amorphous InGaZnO₄ (a-InGaZnO₄), Ga atom (bonded to 4 O; 2.89 Å from the defect) at an O vacancy holding two H (charge +2; as one H on metal and a hydroxyl; the missing O was bonded to 2 In, 1 Ga and 1 Zn; nearest metals In at 2.0 Å, Zn at 2.1 Å, Ga at 2.3 Å, In at 2.8 Å and Zn at 3.2 Å) | r2SCAN meta-GGA (remark: not checked against measurements; a learned potential made the glass; without the cell's charged background, about 0.2 eV higher per unit of positive charge; with the core hole its sign may differ) | initial-state Ga 1s binding-energy shift (relative to its element's mean in the defect-free film): 0.08 eV | initial-state Ga 1s binding-energy shift (relative to the same atom without the defect): 0.14 eV